In experiments on MgSiN2 (Pna21), the thermal conductivity is 21.9 W/(m K) (ceramic). Boltzmann equation in PBEsol gives orthorhombic magnesium silicon nitride (temperature: 300, grain: 1000) an isotropic average of κ_ph at T = 300 K from the Peierls-Boltzmann equation at the PBEsol level of 52.53 W/m-K, a lowest directional κ_L at 300 K from the PBEsol phonon Boltzmann transport equation of 48.03 W/m-K, a lattice thermal conductivity anisotropy κ_max/κ_min at 300 K (PBEsol, BTE) of 1.15, a PBEsol-BTE average phonon linewidth normalized by frequency at 300 K of 0.44 %, a relative contribution of phonon coherences to the lattice thermal conductivity at 300 K (BTE, PBEsol) of 0.64 % and a mean phonon thermal conductivity κ_ph at 300 K and 1000 nm grain size from the Boltzmann transport equation with PBEsol force constants of 40.32 W/m-K.
r2SCAN with the gap of HSE06, with independent particles gives brannerite-type zinc metavanadate an imaginary part of the film's refractive index at 248 nm of 1.29 and a n_film(248 nm) of 3.29.
r2SCAN+rVV10 gives AlSiCN in P3m1, #156 a net magnetization of 0.00 μB per atom.
r²SCAN predicts that the Hf2CuSi2 (111) surface in P4/mbm, #127 has a surface energy σ of 1.95 J m⁻².
optB86b-vdW gives silicon monoselenide in Pnma, #62 a volume of 21.5 Å³/atom.
r²SCAN predicts that Er6Cu16Al7 in Fm-3m has a formation energy of -0.42 eV per atom.
r²SCAN predicts that KTa3O8 in P21/c, #14 has a shear modulus of 52 GPa and an elastic modulus of 133 GPa.
phonons alone in PBEsol, at 300 K gives Hf2Se3 in Cc, #9 a 300 K mean free path of conduction electrons of 2.2 nm.
r2SCAN+rVV10 gives Ag2CdGeSe4 in Pc, #7 a lowest zone-center optical phonon frequency of 19 1/cm, a max. Gamma-point phonon frequency (incl. LO/TO splitting) of 284 1/cm and a maximum principal static relative permittivity of 10.8.
r²SCAN predicts that the Hf2Ga (103) surface in I4/mcm, #140 has a workfunction of 3.75 eV.
r²SCAN gives LuCuO2 in P63/mmc, #194 a bulk modulus K of 136 GPa.
r²SCAN predicts that PbMg2O4 in Pbam, #55 has a shear modulus of 42 GPa and an elastic modulus of 116 GPa.
r²SCAN gives MoSi2-type Hf2Cu in I4/mmm a formation energy of -0.15 eV per atom.
r²SCAN predicts that TaSn2 in Fddd has a bulk modulus K of 112 GPa.
r2SCAN+rVV10 gives the (211) surface of Au3TiTe4 in P-43m a surface energy σ of 0.53 J m⁻².
HSE06 gives GaAlAsP in R3m, #160 a formation energy of -0.58 eV per atom.
r²SCAN predicts that Sc6Sn2O in Fm-3m, #225 has a density of 4.83 g cm⁻³, a decomposition energy (negative if stable) of 47 meV atom⁻¹, a cohesive energy of 4.83 eV per atom and a DOS at the Fermi level of 0.53 per eV per atom.
PBEsol gives Ni6Si2B in P-62m, #189 a bulk modulus K of 237 GPa.
r2SCAN+U predicts that starovaite (KCu5V3O13) has a bulk modulus K of 93 GPa.
r2SCAN+rVV10 predicts that HfTa5Mo6 in Immm, #71 has a volume of 16.7 Å³/atom.
Boltzmann equation in r2SCAN, with As's mass set to 31 gives B3 aluminum arsenide (temperature: 300, mass of: As, mass: 31.0) a directionally averaged κ_L at 300 K from the r2SCAN phonon BTE with one element's mass altered of 90.53 W/m-K, a phonon thermal conductivity κ_ph in the highest-κ direction at 300 K, from the Boltzmann equation with r2SCAN and a modified mass for one element of 90.53 W/m-K, a lattice thermal conductivity along the least conductive direction at 300 K (BTE, r2SCAN, one element's atomic mass modified) of 90.53 W/m-K, a κ_lat anisotropy ratio (max/min) at 300 K from the r2SCAN phonon BTE with mass substitution on a single element of 1.00, an isotopically pure average lattice thermal conductivity at 300 K (r2SCAN, BTE, one element's mass changed) of 90.53 W/m-K and an average phonon linewidth-to-frequency ratio at 300 K from the r2SCAN Boltzmann transport equation with the mass of one element modified of 0.30 %.
HSEsol gives InAl3Te4 in P63mc, #186 a formation energy of -0.45 eV per atom.
r2SCANh gives Ag2HgSnTe4 in I-4, #82 a formation energy of -0.22 eV per atom.
HSE06 gives Cu2SiTe2S in Cmc21, #36 a calculated lowest direct bandgap of 1.12 eV.
r²SCAN gives Hf3SnO8 in P1, #1 (temperature: 300) a lattice thermal conductivity κ_L in the c direction at 300 K from the phonon BTE with the r2SCAN functional of 5.88 W/m-K.
Boltzmann equation in PET-MAD, on a structure that the potential relaxed and DFT didn't gives Ga4TeSe3 in P63mc (temperature: 300, grain: 20) a wave-like tunneling fraction of κ_L at 300 K from the Boltzmann transport equation with a machine learning potential of 0.00 %, a four-phonon scattering fraction for heat-carrying phonons at 300 K (BTE, MLIP) of 7.0 %, a phonon mean free path at 50% cumulative lattice thermal conductivity at 300 K (BTE, machine-learning potential) of 112.6 nm, a κ_lat (a axis, 300 K, MLIP-BTE) of 22.15 W/m-K, a MLIP-based phonon thermal conductivity in the b direction at 300 K from Boltzmann transport theory of 22.15 W/m-K and a c-axis κ_lat at 300 K from Boltzmann transport with a machine-learned force field of 0.70 W/m-K.
linear response in r2SCAN predicts that DyMoC2 in Pnma, #62 has an electron-phonon coupling strength of 0.52.
linear response in r2SCAN gives Na2Mg5In3 in I4/mmm, #139 an electron-phonon coupling strength of 0.30.
r²SCAN predicts that Sr6MgZr(BO3)6 in R-3, #148 has an aa component of the lattice thermal conductivity tensor at 300 K (BTE with r2SCAN force constants) of 1.55 W/m-K, a lattice contribution to the thermal conductivity along b at 300 K (Boltzmann transport, r2SCAN meta-GGA) of 1.55 W/m-K, a lattice thermal conductivity κ_L in the c direction at 300 K from the phonon BTE with the r2SCAN functional of 2.03 W/m-K, a Λ at κ_cum/κ_L = 0.5 (r2SCAN phonon BTE, 300 K) of 14.0 nm, a κ_L (avg., isotopically pure, 300 K, r2SCAN-BTE) of 1.72 W/m-K and a four-phonon (4ph) share of scattering among the phonons responsible for heat transport at 300 K from the Peierls–Boltzmann equation in r2SCAN of 8.0 %.
r2SCAN+D4 predicts that GaSiTe in R-3m (remark: without LO-TO splitting) has a highest Γ-point phonon frequency of 464 1/cm.
TASK predicts that KTaO3 in Pm-3m has a calculated TASK lowest direct band gap minus fundamental band gap of 0.64 eV.
r²SCAN gives the Ti2AlC MAX phase (10-10) surface a workfunction of 4.06 eV.